Q: What does DFT (LDA) give for a 2D sheet of cadmium chloride CdCl2?
A: The EA is 4.10 eV.